Calculated properties

Q: What does r²SCAN give for MnCo2As in P4/nmm?
A: The volume per atom is 13.2 Å^3/atom.

Task: estimate the r²SCAN result for the (011) surface of Sr2Ca2MnTiGe2O12 in P1.
Answer: surface energy γ 1.36 J m-2